compound; space group; case; functional; result
hexagonal tungsten diboride; P6/mmm, #191; at the lattice parameters of MgB2; PBEsol; "mean nearest-neighbor separation 2.009 Å; average distance from the W site to its 12 nearest neighbors 2.486 Å"
monoclinic N2NbTa; C2, #5; ε_[100] = -2.4%, uniaxial; revTPSS; volume 10.8 Å3/atom
trigonal lanthanum lutetium oxide; P3m1, #156; -; MACE-MPA-0+D3(BJ) (machine-learned potential); min. optical phonon freq. at Γ (imag. as negative) 85.69 cm-1
monoclinic As3Ga7P4; Cm, #8; -; HSE06@PBE; theoretical band gap 2.09 eV